DFT results

RbAgY2F8 (space group P2/m), 1 + 1 superlattice | GGA-PBEsol | density ρ 4.660 g/cm^3 | mean NN distance 2.274 Å | lattice parameter along the a axis 6.836 Å | cell parameter along the b axis 3.949 Å | cell parameter along the c axis 7.300 Å | conventional unit cell angle β 109.0 degrees